With RPBE, we obtain for Pd at the (11-21)[1-100] symmetric tilt grain boundary in hcp Ru (one solute atom per 0.84 nm²) (remark: the same calculation in r2SCAN missed its lab check) an impurity segregation energy from substitutional solution in bulk ruthenium, energetically most favourable site (negative if bound) of -0.25 eV.